HfZrO$_4$ (HZO) in Pc, complex formed by a tantalum atom occupying a hafnium lattice site and a lanthanum atom occupying a hafnium lattice site (TaHf–LaHf), polar orthorhombic phase, Hf and Zr in alternate (001) planes, charge -1, spin 1/2, about C1 symmetry, nucleus: La with 8 O at 2.22 to 2.96 Å, part of the defect, 3.79 Å from the atom with the most spin
functional: PBEsol on HSE06 geometries
spin density integrated over the atom's Voronoi cell: 0.010 electrons

SiI$_2$OCH$_3$* → CH$_3$O* + SiI$_2$* on HfSi(210) (Si-term., b < c < a)
functional: rev-vdW-DF2
remark: this method missed its lab check
energy barrier for the surface reaction from the adsorbed initial state: 0.63 eV